Simulation summary

Formula, System, Method, Remark, "ε(-3/-4) − E_VBM, 4H-SiC [eV]"
Si vacancy near the interface of SiO2 on 4H-SiC(11-20), "5.3 Å inside the 4H-SiC as measured from interface 2, site with 4 bonds to C", DFT-r2SCAN, one site in one model; one charge is only metastable; the same calculation in HSE06 missed its lab check, 2.91